MgIn$_{2}$SbP [#186]
functional: MACE-MPA-0 (machine-learned potential)
V/N: 26.9 Å3/atom

La$_{2}$Ni$_{2}$I [#187], -2.25% biaxial (11$\bar{2}$0) strain at constant perpendicular cell length
functional: GGA-PBEsol
nearest-neighbor distance averaged over all atoms: 2.766 Å
shortest I–X distance (X in the first shell): 3.356 Å
d$_{max}$ from I to its first coordination shell: 3.358 Å

Zr$_{2}$Ag [#139], external pressure of 1.5 GPa
functional: GGA-PBEsol
density of states within about 0.2 eV of the Fermi energy: 0.647 states/eV per atom
Fermi-surface average of v$_{F}$: 4.248 10⁵ m/s

GaScB$_{2}$N$_{4}$ [#156]
functional: rev-vdW-DF2
V/N: 9.2 Å3/atom

Eu$_{5}$Ta$_{4}$O$_{15}$ [#164]
functional: PBE+U
V/N: 13.7 Å3/atom

YNi$_{2}$B$_{2}$C [#139]
functional: GGA-PBEsol
V/N: 10.6 Å3/atom

ScIn3Ga2N6 [Cm]
functional: GGA-PBEsol
V/N: 13.8 Å3/atom

TaPt$_{2}$Se$_{4}$Te$_{2}$ [#12]
functional: GGA-PBE
remark: doubtful: it includes the strain energy of another functional's geometry
formation energy from the elements: -0.30 eV/atom